Calculated properties

Compound, Symmetry, Functional, Remark, Relative total energy (P63mc phase taken as zero) [meV atom⁻¹]
β-gallium selenide, "P63/mmc, No. 194", RPBE+D3, -, 0.00
zinc-blende ZnS, F-43m, SevenNet-0 (machine-learned potential), -, -2.88
tetragonal molybdenum mononitride, "I4/mmm, No. 139", r2SCAN+rVV10, doubtful: it includes the strain energy of another functional's geometry, 263.0
rhombohedral ordered ZnS0.5Se0.5, "R3m, No. 160", optB88-vdW, -, -2.69